We ran r²SCAN on Ni12SiSb3 in P4/mmm and found that its colour CIELAB (L*) is 82, its colour CIELAB (a*) is 1, its colour CIELAB (b*) is 11 and its colour CIELAB (C*) is 11. We ran r²SCAN on Ca2Sr in I4/mmm and found that its colour CIELAB (L*) is 90, its colour CIELAB (a*) is -3, its colour CIELAB (b*) is 8 and its colour CIELAB (C*) is 9. When CLa4O3 in Cmmm is calculated with r²SCAN, the colour CIELAB (L*) is 57, the colour CIELAB (a*) is -2, the colour CIELAB (b*) is 17 and the colour CIELAB (C*) is 17. When MnNbTi in I4mm is calculated with r²SCAN, the colour CIELAB (L*) is 83, the colour CIELAB (a*) is -1, the colour CIELAB (b*) is 0.00 and the colour CIELAB (C*) is 1. When Ti2IrGa in F-43m is calculated with r²SCAN, the colour CIELAB (L*) is 79, the colour CIELAB (a*) is 1, the colour CIELAB (b*) is 1 and the colour CIELAB (C*) is 1. When VCoPdPt in I-4m2 is calculated with r²SCAN, the colour CIELAB (L*) is 83, the colour CIELAB (a*) is 0.00, the colour CIELAB (b*) is 2 and the colour CIELAB (C*) is 2. When Ge2NiRhSr2 in Ibam is calculated with r²SCAN+rVV10, the colour CIELAB (L*) is 73, the colour CIELAB (a*) is 7, the colour CIELAB (b*) is 13 and the colour CIELAB (C*) is 14. We ran r²SCAN on AuInPtZr in F-43m and found that its colour CIELAB (L*) is 75, its colour CIELAB (a*) is 0.00, its colour CIELAB (b*) is 4 and its colour CIELAB (C*) is 4.